Computed values

Calculations on AlGaInN3 in No. 44 with RPBE yield a harmonic mean of the directional hole effective masses of 0.555 mₑ.
Calculations on CsNaGe2Br6 in Pm with r2SCAN+D3(BJ) (remark: doubtful) yield a harmonic mean of the directional hole effective masses of 1.976 mₑ.
With DFT (PBEsol), we obtain for Al2O6SnSr in No. 121 a harmonic mean of the directional hole effective masses of 1.098 mₑ.
Calculations on Hg3IO4P in No. 198 with DFT (PBEsol) yield a harmonic mean of the directional hole effective masses of 2.091 mₑ.
Calculations on MoO6W in No. 103 (-2.25% equibiaxial strain in (001)) with DFT (PBEsol) (remark: doubtful) yield a harmonic mean of the directional hole effective masses of 1.101 mₑ.
With RPBE, we obtain for SiCO4 in Cc (remark: doubtful) a harmonic mean of the directional hole effective masses of 4.481 mₑ.
With DFT (PBE), we obtain for Al2HfO6Pb in No. 155 a harmonic mean of the directional hole effective masses of 1.338 mₑ.
Calculations on CaTe2Zn in No. 166 with vdW-DF-cx yield a harmonic mean of the directional hole effective masses of 0.365 mₑ, a VRH shear modulus G of 21.17 GPa, a Young's modulus (Voigt–Reuss–Hill average) of 55.82 GPa, an elastic constant C11 of 78.99 GPa and an elastic constant C12 of 41.38 GPa.
Calculations on S2SeZn3 in No. 156 with GLLB-SC yield a harmonic mean of the directional hole effective masses of 0.430 mₑ.
With RPBE, we obtain for a 2D sheet of CdO4Zn3 a harmonic mean of the directional hole effective masses of 1.820 mₑ.
Calculations on S5Se3W4 in No. 156 with GFN1-xTB (tight binding) yield a harmonic mean of the directional hole effective masses of 0.775 mₑ.
Calculations on HfO8Sn3 in No. 10 (cell parameters taken from HfTi3O8) with DFT (PBEsol) yield a harmonic mean of the directional hole effective masses of 1.911 mₑ.
Calculations on Ga3O6Sc in No. 146 with mBJ yield a harmonic mean of the directional hole effective masses of 2.295 mₑ.
Calculations on Al2LuO6Y in No. 164 with DFT (PBEsol) yield a harmonic mean of the directional hole effective masses of 1.261 mₑ.
Calculations on Pb2HfSnO6 in R3m with DFT (PBE) (remark: doubtful) yield a harmonic mean of the directional hole effective masses of 1.797 mₑ.
Calculations on tetragonal BaTiO3 in P4mm (-1.5% uniaxial strain along [001]) with DFT-LDA (remark: doubtful) yield a harmonic mean of the directional hole effective masses of 1.201 mₑ.